DFT results

Task: estimate the scalar-relativistic r2SCAN result for the Co–Lu pair (neutral atoms, isolated) (lowest electronic state found, relative to the separate atoms) (remark: not checked against measurements).
Answer: interaction potential at an internuclear distance of 0.7 Å 666.5 eV, interaction potential at an internuclear distance of 0.8 Å 365.9 eV and interaction potential at an internuclear distance of 0.9 Å 206.6 eV

Q: What does HSE06 on r2SCAN geometries (VASP) give for Cd on Al's site at the intrinsic stacking fault on (111) in AlN [F-43m] (charge -1) (remark: not checked against measurements; uncertain by about 0.02 eV from the potential step across the fault)?
A: The dopant segregation energy at the site closest to the fault plane, taken from the side of the polar fault with the lower dopant energy, negative values meaning segregation is favored is 0.465 eV and the dopant segregation energy at the most favorable site near the fault, taken from the side of the polar fault with the lower dopant energy, negative values meaning segregation is favored is -0.036 eV.

Task: estimate the LAK on r2SCAN geometries result for an O atom (bonded to 1 In and 2 Ga; 3.25 Å from the defect) at an O vacancy (charge +2; the missing O was bonded to 1 In, 1 Ga and 2 Zn; nearest metals In at 2.3 Å, Zn at 2.4 Å, Zn at 2.5 Å, Ga at 3.1 Å and Zn at 3.2 Å) in a-InGaZnO (In:Ga:Zn = 4:1:1) (remark: such values missed their lab check; a learned potential made the glass; includes a lasting rearrangement of the glass).
Answer: ¹⁷O quadrupole coupling C_Q (eQV_zz/h) 4.62 MHz

Q: What does r2SCAN give for TiN [Fm-3m] (in uniaxial strain normal to (110), lateral lattice held) (remark: run without spin, though a magnetic state lies lower at the highest stress; past the first instability in r2SCAN)?
A: The σ_true at 27% tensile strain is 58.4 GPa, the σ_true at 30% tensile strain is 58.5 GPa, the σ_true at 33% tensile strain is 58.2 GPa, the σ_true at 36% tensile strain is 57.8 GPa and the σ_true at 39% tensile strain is 57.2 GPa.